## one cadmium atom on an unsupported 1T-ZrS2 monolayer with two sulfur vacancies, one on each side, at the closest possible distance, relaxed adsorption geometry
r2SCAN+rVV10 results
remark: the spin state depends on the k-mesh
local magnetic moment on the Cd atom from Hirshfeld partitioning: 0.07 μ_B
total magnetic moment: 0.0 μ_B